Simulation summary

Q: What does GGA-PBEsol give for a (10-10) slab of titanium manganese gallium carbide TiMnGaC (space group P63mc) (d_slab = 7.7 Å)?
A: The net magnetic moment is 0.32 μB/atom.

Q: What does rVV10 give for Zr substituting for Bi (site 1 of 3) in Sc2Bi3SbTe9 (space group Cm) (11.1% Zr-doped)?
A: The calculated widest gap near the Fermi level is 0.694 eV and the calculated gap between filled and empty levels is 0.103 eV.

Q: What does HSE give for Ru2Ir2Co (space group R3m) (remark: doubtful: it includes the strain energy of another functional's geometry)?
A: The formation energy is 0.04 eV/atom.

Task: estimate the GGA-PBEsol result for Pb substituting for Ga (site 3 of 7) in Ga7PAs5Sb (space group P1) (1 in every 14 substituted) (remark: doubtful).
Answer: substitution energy 1.56 eV

Task: estimate the HSE result for In substituting for Ta in C15 TaV2 (space group Fd-3m) (1 in every 8 substituted).
Answer: substitution energy 0.84 eV

Q: What does DFT-LDA give for a (101) slab of Mg3Zr4 intermetallic (space group I4/mmm) (d_slab = 9.1 Å) (remark: doubtful: it includes the strain energy of another functional's geometry)?
A: The surface energy is 1.57 J/m2.

Task: estimate the vdW-DF2 result for a neutral H interstitial in Ca2Ir2GeSi (space group P4mm) (24-atom cell, from the pure elements) (remark: doubtful: it includes the strain energy of another functional's geometry).
Answer: formation energy -0.63 eV

Q: What does HSE give for Li3AgBi4Zr2O8Se4 (space group C222) (remark: doubtful: it includes the strain energy of another functional's geometry)?
A: The energy of mixing from Li2Bi2ZrO4Se2 and Ag2Bi2ZrO4Se2 in the I4/mmm structure is -0.475 meV/atom.